First-principles data

## MnCdPI (space group P3m1)
DFT-PBE results
density of states within about 0.2 eV of the Fermi level: 0.494 states/eV per atom
mean Fermi velocity: 3.642 10⁵ m/s
spin polarisation near the Fermi level: -18.98 %
largest spin moment on one atom: 3.626 μB

## θ-TaN (space group P-6m2)
DFT-PBEsol results
density of states within about 0.2 eV of the Fermi level: 0.035 states/eV per atom

## ZrSnTe4 (space group P2/m), nanosheet, 2-layer slab
DFT-PBE results
remark: doubtful: the k-mesh, or the interpolation on it, may be too coarse
density of states within about 0.2 eV of the Fermi level: 0.343 states/eV per atom

## HfTaN2 (space group P-6m2), (11-20) surface plane, film thickness 4.6 Å
vdW-DF2 results
density of states within about 0.2 eV of the Fermi level: 0.735 states/eV per atom

## ordered Ta0.5Nb0.5N (space group P-6m2)
DFT-PBE results
density of states within about 0.2 eV of the Fermi level: 0.188 states/eV per atom
mean Fermi velocity: 4.596 10⁵ m/s

## CoPd (space group R-3m), (11-20) surface plane, film thickness 4.0 Å
DFT-PBE results
density of states within about 0.2 eV of the Fermi level: 1.637 states/eV per atom
spin polarisation near the Fermi level: -78.96 %
largest spin moment on one atom: 2.061 μB

## Ir2NiSi6 (space group I4/mmm)
DFT-r2SCAN results
density of states within about 0.2 eV of the Fermi level: 0.249 states/eV per atom

## MoRu (space group P-6m2)
DFT-r2SCAN results
density of states within about 0.2 eV of the Fermi level: 0.848 states/eV per atom
mean Fermi velocity: 5.288 10⁵ m/s

## MnCo3 (space group Pm-3m)
optB86b-vdW results
remark: doubtful
density of states within about 0.2 eV of the Fermi level: 1.968 states/eV per atom
mean Fermi velocity: 2.153 10⁵ m/s

## half-Heusler MgAgSb
DFT-PBEsol results
density of states within about 0.2 eV of the Fermi level: 0.163 states/eV per atom
mean Fermi velocity: 7.231 10⁵ m/s

## GeNiSi (space group F-43m), (110) surface plane, film thickness 5.9 Å
DFT-PBEsol results
density of states within about 0.2 eV of the Fermi level: 0.544 states/eV per atom

## TiVC2 (space group P4/mmm), (110) surface plane, film thickness 8.4 Å
DFT-PBEsol results
density of states within about 0.2 eV of the Fermi level: 0.321 states/eV per atom